First-principles data

Formula, Symmetry, System, Method, Remark, Result
Cr3Au5, Cmmm, +1.5% biaxial strain in the (001) plane, PBEsol, not the ground state, maximum first-shell Cr–neighbour separation r_max 3.107 angstrom; strain perpendicular to the (001) plane -1.876 %
Cr3MoNbC2, Cm, +1% uniaxial deformation along [001], r2SCAN, -, maximum first-shell Cr–neighbour separation r_max 2.348 angstrom; average strain perpendicular to the loading direction -0.326 %